| compound | symmetry | system | functional | remark | result |
|---|---|---|---|---|---|
| Hf2SnGeO8 | I-4m2 | +0.75% shear strain between [110] and [001] | r2SCAN | doubtful | mh* (harmonic average over directions) 1.556 m0 |
| Ga5AlB2N8 | P3m1 | at 3 GPa | PBEsol | - | mh* (harmonic average over directions) 0.654 m0 |
| monoclinic benzene (C6H6) | - | (001) in-plane biaxial strain of +1.5% | optB88-vdW | doubtful | mh* (harmonic average over directions) 2.818 m0 |
| RbLiH2Br2Cl2 | C2, no. 5 | uniaxially strained by +2.4% along [010], zero transverse strain | LDA | - | mh* (harmonic average over directions) 1.661 m0 |
| BeMg3S2Te2 | R3m, no. 160 | - | SG4 | - | mh* (harmonic average over directions) 0.428 m0; isotropic shear modulus μ (Hill approximation) 16.42 GPa; VRH Young's modulus 44.46 GPa; single-crystal elastic constant C11 79.90 GPa; single-crystal elastic constant C12 36.48 GPa |
| CaMgTi4O10 | Amm2, no. 38 | +1% uniaxial deformation along [001] | r2SCAN+D3(BJ) | - | mh* (harmonic average over directions) 2.354 m0; strain energy per atom 0.449 meV/atom; uniaxial stress σ (positive in tension) 1.046 GPa |
| Sc2Se2Te | Immm, no. 71 | - | PBEsol | - | mh* (harmonic average over directions) 0.212 m0; isotropic shear modulus μ (Hill approximation) 30.00 GPa; VRH Young's modulus 73.73 GPa; polycrystalline Poisson's ratio ν (Hill average) 0.229; vL (polycrystal) 4.202 km s⁻¹ |
| C4Cl2F6Te | C2/c, no. 15 | - | rVV10 | doubtful | mh* (harmonic average over directions) 3.130 m0 |
| Sr2AlNbO6 | Fm-3m, no. 225 | (001) in-plane biaxial strain of -1.5% | LAK | doubtful | mh* (harmonic average over directions) 1.179 m0 |
| Lu3CuSnSe7 | P63, no. 173 | - | PBEsol | - | mh* (harmonic average over directions) 0.578 m0 |
| BaBiAsO6 | P312, no. 149 | - | PBEsol | doubtful | mh* (harmonic average over directions) 4.929 m0 |
| Ag3AsO3 | R3c, no. 161 | - | PBEsol | - | mh* (harmonic average over directions) 1.166 m0 |